Computed values

| Crystal | Space group | System | Functional | Substitution energy E_sub [eV] |
|---|---|---|---|---|
| Cu2ZnSnO4 | C2/m, no. 12 | Cd on the Zn site, 1 out of 4 | HSE06 | 0.9 |